HISS run on monoclinic HfO2 (P21/c), vacancy of O next to a vacancy of O, on the O site with 4 Hf neighbours at a mean 2.20 Å and the O site with 4 Hf neighbours at a mean 2.20 Å, net spin 1 μB at charge -1 and 0 μB at charge -2 (remark: the spin is unsure; such values missed their lab check) finished: E_opt (vertical), electron photoionization to the conduction band from charge -2 = 1.18 eV
DFT-r2SCAN run on Nb (niobium) (Im-3m), free-standing (110) slab, 3.99 nm thick,, 17 atomic layers thick, [1-1-1] transport at 300 K, states projected onto atom-centered spheres (remark: a lower magnetic state may have been missed) finished: proportion of conductance from surface states in the ballistic limit (weight within 5 Å of the surface exceeding 75%) = 2 %
DD-PBE0 on HSE06 geometries run on 2H-aluminum nitride, point defect Ru_Al, charge 0, spin 1/2, about C1 symmetry, nucleus: Al with 4 N at 1.88 to 1.89 Å, 3.15 Å from the atom with the most spin (remark: the isotropic part lacks core polarization) finished: isotropic hyperfine parameter a for ²⁷Al = 15.9 MHz, ²⁷Al dipolar hyperfine coupling b (A∥ = a_iso + 2b) = 0.99 MHz
PBE0-D3(BJ)/SMD//B3LYP-D4 run on aqueous-phase Si–Br bond breaking induced by the HF2⁻ ion in Si(SiH3)3–Br (model cluster for halogen-etched silicon), associative attack at 1 molar etchant, with 4 more water molecules included explicitly (remark: this method missed its lab check; no saddle was found, so a constrained structure stands in for it; in ωB97M-V/SMD it lies below a neighboring minimum, so is no barrier from that side) finished: first transition-state free energy referenced to the reactants at infinite separation (silicon–fluorine bond formation, 25 °C) = 26.1 kJ mol⁻¹
r²SCAN on r²SCAN+rVV10 geometries run on clean Cu(111), N atom (bonded to 3 C and Al) of intact adsorbed AlH3(NMe3), θ = 1.14 nm⁻² (remark: at best metastable, as a reacted form is lower; the hole is probably overscreened in this small cell) finished: N Bader charge (core-hole state, incl. hole charge) = -1.20 e, adsorbate Bader electron gain in the core-hole state (overstates charge transfer) = 0.56
rev-vdW-DF2 run on (101)-oriented alpha-cristobalite SiO2 with 4.9 Q3 Si-OH surface sites per nm², band of the bend of CH bonded to two C and Ir (mixed with the skeletal bend at CH bonded to two C and Ir; rock of CH2 bonded to two C; the 5th highest in wavenumber of 5 such; one mode per cell) at the reacting site after the step O-H* + Ir(MeCp)(chd) → O-Ir(chd)* + MeCpH (chd = 1,3-cyclohexadiene), cell area 1.6 nm² (remark: not checked against measurements; the product may have lower forms) finished: IR intensity per cell with the field normal to the surface = 0.2 km/mol
r²SCAN+rVV10 run on rearranged form of bare C54-TiSi2(001), after adsorbing 5.1 S per nm², 1.57 nm² surface cell (remark: a rebuilt layer, which a real surface needn't reach) finished: no. of broken back bonds (whole cell) = 19
harmonic transition-state theory on rev-vdW-DF2 run on the reaction Rh(CH2CHCHCH2)(Cp)* → Rh(cyclo[CCHCHCHCH])(CH2CHCHCH2)* + H* on Rh(111) precovered with 5.7 NH per nm², 1.57 nm² cell (remark: this method missed its lab check on clean surfaces' barriers; an adsorbate's ring lies on the surface, and has nearly left its metal; an adsorbed state may be short-lived; may be too fast, as any rise to the separated fragments isn't counted) finished: log10 k_fwd (s⁻¹) at 200 °C = 9.6, log10 k_fwd (s⁻¹) at 300 °C = 10.2, log10 k_fwd (s⁻¹) at 400 °C = 10.6